Calculated properties

r2SCAN gives neutral rhodium on the molybdenum site (Rh_Mo) in tetragonal MgMoRh2 (#123) (periodic cell with 32 atoms) a density of electronic states g(E) within roughly 0.4 eV on either side of the Fermi level of 0.611 states/eV per atom.

rVV10 gives oxygen on the nitrogen site (O_N) (site 2 of 2) in rhombohedral AsB3N2 (#155) (dopant: O, 6.25%) a density of electronic states g(E) within roughly 0.4 eV on either side of the Fermi level of 0.136 states/eV per atom.

PBEsol predicts that cadmium on the copper site (Cd_Cu) in tetragonal Cu2LaO4 (#88) (1/8 substitution) has a density of electronic states g(E) within roughly 0.4 eV on either side of the Fermi level of 0.325 states/eV per atom, a spin polarization near the Fermi level of 10.21 %, a total magnetization of the cell of 2.767 μ_B and a largest local magnetic moment (spin contribution) of 0.377 μ_B.

r2SCAN predicts that neutral nickel on the silver site (Ni_Ag) in monoclinic AgCo4Ni3 (#10) (periodic cell with 32 atoms) has a density of electronic states g(E) within roughly 0.4 eV on either side of the Fermi level of 0.923 states/eV per atom, a spin polarization near the Fermi level of -70.35 %, a total magnetization of the cell of 39.47 μ_B and a largest local magnetic moment (spin contribution) of 2.050 μ_B.